TaSi5C6 (P3m1, No. 156), -0.8% biaxial strain in the (11-20) plane by GFN1-xTB (tight binding) -> volume per atom 11.6 A^3/atom
ZrTaTi2Si4 (Pmm2, No. 25), at 12 GPa by PBEsol -> a-axis length 3.565 Å, unit cell dimension b 7.462 Å, lattice constant c 4.292 Å, D_calc 6.984 g/cc, mean distance to the closest neighbouring atom 2.549 Å, d_min(Ta–first shell) 2.638 Å
MnFe2 (P-3m1, No. 164), -1.5% biaxial strain in the (0001) plane by MEAM (force field) -> strain energy Es 4.859 meV/atom, mean in-plane stress (negative in compression) -4.521 GPa
Ti2Nb2CN3 (I4/mmm, No. 139), +3.6% shear strain between [110] and [001] by PW91 -> D(E) averaged from about 0.2 eV below to about 0.2 eV above EF 0.407 states/eV per atom
In3Ga2Al3P8 (Cm, No. 8), -1.5% biaxial strain in the (001) plane by r2SCAN -> calculated band-gap energy 1.53 eV
ordered Cs0.25K0.75 (Fm-3m, No. 225) by PBE -> D(E) averaged from about 0.2 eV below to about 0.2 eV above EF 0.922 states/eV per atom
BiSb3Se2Te4, 2D form by PBEsol -> a-axis length 4.183 Å, unit cell dimension b 7.257 Å, mean distance to the closest neighbouring atom 2.969 Å, out-of-plane distance between the outermost atoms 7.091 Å, d_min(Te–first shell) 2.938 Å, longest center-to-vertex distance in the Te coordination polyhedron 3.041 Å
Ba2SrHf3O9 (P4/mmm) by LDA (remark: doubtful: it includes the strain energy of another functional's geometry) -> E_f -3.70 eV/atom
silica (P6222, No. 180), -1% biaxial strain in the (0001) plane by PBE -> a-axis length 5.056 Å, lattice constant c 5.654 Å, D_calc 2.391 g/cc, mean distance to the closest neighbouring atom 1.620 Å, d_min(O–first shell) 1.620 Å, longest center-to-vertex distance in the O coordination polyhedron 1.620 Å [experimental value: unstrained SiO2 (β-quartz, P6222): a = 5.01, c = 5.446 Å, density 2.53 g/cm³]
Y2BAlN4 (Pmm2, No. 25) by PBE -> D(E) averaged from about 0.2 eV below to about 0.2 eV above EF 0.030 states/eV per atom
Cd5S2Se2Te (I-4m2, No. 119), -3% uniaxial strain along [001] by Stillinger-Weber (force field) -> strain energy Es 5.090 meV/atom, uniaxial tensile stress (negative in compression) -1.940 GPa
hafnium diselenide, 2D form by PBE+SOC -> E_vac − E_CBM 4.94 eV